r2SCAN predicts that Ba5In5Sn (space group P-6m2) has a N_5d(E<sub>F</sub>) of Ba in states/(eV·Ba atom) of 0.29, a N_5s(E<sub>F</sub>) of In in states/(eV·In atom) of 0.021, a N_5p(E<sub>F</sub>) of In in states/(eV·In atom) of 0.29, a N_5s(E<sub>F</sub>) of Sn in states/(eV·Sn atom) of 0.004 and a N_5p(E<sub>F</sub>) of Sn in states/(eV·Sn atom) of 0.44.
r2SCAN gives TaCrSi (space group Pnma) a N_5d(E<sub>F</sub>) of Ta in states/(eV·Ta atom) of 0.27, a N_3d(E<sub>F</sub>) of Cr in states/(eV·Cr atom) of 0.32 and a N_3p(E<sub>F</sub>) of Si in states/(eV·Si atom) of 0.044.
r2SCAN+rVV10 gives dibarium nitride (space group P-3m1, No. 164) a N_5d(E<sub>F</sub>) of Ba in states/(eV·Ba atom) of 0.64 and a N_2p(E<sub>F</sub>) of N in states/(eV·N atom) of 0.14.
r2SCAN predicts that Ga<sub>3</sub>Nb<sub>2</sub>Zn<sub>3</sub> (space group Pmmm, No. 47) has a N_4d(E<sub>F</sub>) of Nb in states/(eV·Nb atom) of 0.78, a N_3d(E<sub>F</sub>) of Zn in states/(eV·Zn atom) of 0.014, a N_4s(E<sub>F</sub>) of Ga in states/(eV·Ga atom) of 0.029 and a N_4p(E<sub>F</sub>) of Ga in states/(eV·Ga atom) of 0.16.
r2SCAN+rVV10 predicts that Bi<sub>2</sub>La<sub>6</sub>Sb<sub>3</sub>Se (space group C2/m, No. 12) has a N_4p(E<sub>F</sub>) of Se in states/(eV·Se atom) of 0.031.
r2SCAN gives NiPtRhRu (space group I-4m2, No. 119) a N_3d(E<sub>F</sub>) of Ni in states/(eV·Ni atom) of 1.07, a N_4d(E<sub>F</sub>) of Ru in states/(eV·Ru atom) of 1.17, a N_4d(E<sub>F</sub>) of Rh in states/(eV·Rh atom) of 0.84 and a N_5d(E<sub>F</sub>) of Pt in states/(eV·Pt atom) of 0.53.
r2SCAN gives CGaMgSc<sub>2</sub> (space group P4/mmm, No. 123) a N_3d(E<sub>F</sub>) of Sc in states/(eV·Sc atom) of 0.63, a N_4s(E<sub>F</sub>) of Ga in states/(eV·Ga atom) of 0.018, a N_4p(E<sub>F</sub>) of Ga in states/(eV·Ga atom) of 0.96 and a N_2p(E<sub>F</sub>) of C in states/(eV·C atom) of 0.27.
r2SCAN gives PtRhRu (space group Pmmn, No. 59) a N_4d(E<sub>F</sub>) of Ru in states/(eV·Ru atom) of 1.07, a N_4d(E<sub>F</sub>) of Rh in states/(eV·Rh atom) of 1.59 and a N_5d(E<sub>F</sub>) of Pt in states/(eV·Pt atom) of 0.71.